Calculated properties

LaNdMn<sub>2</sub>As<sub>2</sub>Te<sub>2</sub> (No. 11) / the RPA on the spins' coupling (on r²SCAN+U's orbitals) / lead of parallel spins by the RPA: -266 meV per magnetic atom
(H<sub>3</sub>O)FeO(AsF<sub>6</sub>)<sub>2</sub> (No. 62) / the RPA on the spins' coupling (on r²SCAN+U's orbitals) / lead of parallel spins by the RPA: -229 meV per magnetic atom / coupling across one anion by the RPA: -114.4 meV
Bi<sub>3</sub>FeO<sub>6</sub> (No. 36) / the RPA on the spins' coupling (on r²SCAN+U's orbitals) (remark: too small to rank the orders) / lead of parallel spins by the RPA: -4 meV per magnetic atom
LiAlMo<sub>4</sub>O<sub>8</sub> (No. 216) / the RPA on the spins' coupling (on r²SCAN+U's orbitals) / lead of parallel spins by the RPA: -467 meV per magnetic atom
Fe<sub>2</sub>ScF<sub>9</sub> (No. 164) / the RPA on the spins' coupling (on r²SCAN+U's orbitals) / lead of parallel spins by the RPA: -54 meV per magnetic atom / coupling across one anion by the RPA: -18.1 meV